Calculated properties

[ωB97M-V without VV10//ωB97X-D3(BJ)] gaseous LaCl2(OtBu), name: (tert-butoxo)dichlorolanthanum: μ = 4.43 D
[ωB97X-D3(BJ)] gaseous Mo((CH3)3CNH)((CH3)3CN)(SiH3)Cl2: dipole moment μ = 6.04 D
[ωB97M-V without VV10//ωB97X-D3(BJ)] gaseous Co(CO)(NO)(PMe3), name: carbonyl(nitrosyl)(trimethylphosphine)cobalt (remark: spin-contaminated): μ = 5.94 D
[ωB97M-V without VV10//ωB97X-D3(BJ)] gaseous Ge(dmae)2, name: bis(2-dimethylaminoethoxo)germanium: μ = 0.22 D
[rev-vdW-DF2] gaseous Zn4(C7H14NO2)4(Me)4 (C7H14NO2 has SMILES CC(C)N(C(=O)[O-])C(C)C), from the crystal with space group P41, Z = 4 per primitive cell: dipole moment μ = 0.14 D, average length of the Zn–O bonds = 2.065 angstrom, average length of the Zn–C bonds = 1.958 angstrom
[ωB97X-D3(BJ)] gaseous Ti(OH)4: dipole moment μ = 0.01 D
[ωB97X-D3(BJ)] gaseous W(HCOO)(OH)Cl4: dipole moment μ = 3.33 D
[ωB97X-D3(BJ)] gaseous NbH2F3: dipole moment μ = 0.02 D
[ωB97X-D3(BJ)] gaseous SiCl3N(C(CH3)(NCH(CH3)2))(CH(CH3)2): dipole moment μ = 7.33 D
[ωB97X-D3(BJ)] gaseous MoH(C6H6)Cl(CO)2: dipole moment μ = 6.84 D
[ωB97M-V without VV10//ωB97X-D3(BJ)] gaseous Cr(CO)4(NMe3), name: tetracarbonyl(trimethylamine)chromium: μ = 7.29 D
[ωB97X-D3(BJ)] gaseous ZrI4: dipole moment μ = 0.00 D
[ωB97X-D3(BJ)] gaseous RhCl3(CO): dipole moment μ = 1.92 D
[ωB97X-D3(BJ)] gaseous Cu(Si(CH2)(CH3)2(CHCH2))(hfac), hfac: hexafluoroacetylacetonate: dipole moment μ = 3.84 D
[ωB97M-V without VV10//ωB97X-D3(BJ)] gaseous S(OtBu)2, name: bis(tert-butoxo)sulfur: μ = 1.07 D
[ωB97X-D3(BJ)] gaseous CuH(acac)(OH), acac: acetylacetonate (remark: a species has a lower, rearranged form): dipole moment μ = 3.07 D
[ωB97X-D3(BJ)] gaseous Ta(BCl2NC(CH3)3)(N(CH3)2)3Cl (remark: a species has a lower, rearranged form): dipole moment μ = 5.34 D
[rev-vdW-DF2] gaseous Ru(C20H28) (C20H28 has SMILES CC(C)(C)C([c-]1cccc1)C([c-]1cccc1)C(C)(C)C), from the crystal with space group P21212, 2 formula units per primitive cell, an ordered model of a disordered crystal: dipole moment μ = 1.36 D, smallest harmonic vibrational wavenumber ν̃_min = 43 cm^-1, average length of the Ru–C bonds = 2.169 angstrom
[ωB97X-D3(BJ)] gaseous Ir(N(CH3)2)(cod), cod: 1,5-cyclooctadiene: dipole moment μ = 0.50 D
[ωB97X-D3(BJ)] gaseous TiH3F: dipole moment μ = 0.71 D
[ωB97M-V without VV10//ωB97X-D3(BJ)] gaseous Mg(OH)(Me-amd), name: (N,N'-dimethylacetamidinato)(hydroxo)magnesium: μ = 3.32 D
[rev-vdW-DF2] gaseous C9H19BN2 (SMILES [BH3-]c1n(C(C)C)cc[n+]1C(C)C), from the crystal, s.g. P21/c, 4 f.u./primitive cell: dipole moment μ = 5.77 D, smallest harmonic vibrational wavenumber ν̃_min = 10 cm^-1, average length of the B–C bonds = 1.590 angstrom
[ωB97X-D3(BJ)] gaseous Mo(CH3O)2F4: dipole moment μ = 2.83 D
[rev-vdW-DF2] gaseous Fe2(acac)3(hfac)2, derived from the crystal (space group P-1, 2 formula units per primitive cell), ordered approximation to a disordered crystal: dipole moment μ = 7.08 D, average length of the Fe–O bonds = 2.045 angstrom